DFT results

PBEsol predicts that Mg3Hf3Cu3Zn2In (Imm2) has a longitudinal speed of sound in a polycrystal of 4.352 km/s, a transverse speed of sound in a polycrystal of 2.319 km/s and an elastic Debye temperature of 301.1 K.
PBEsol gives Rb2Cs2Zn4As3P (Cm) a longitudinal speed of sound in a polycrystal of 3.770 km/s, a transverse speed of sound in a polycrystal of 2.253 km/s and an elastic Debye temperature of 243.9 K.